Computed values

A F dopant on a Se site (F_Se) in CuDy3GeSe7 (No. 173) (site 6c at 0.11 0.26 0.45) was studied in r2SCAN with HSE06 band edges, where its number of unpaired electrons in the +1 charge state equals 0.00 and its number of unpaired electrons in the 0 charge state equals 1.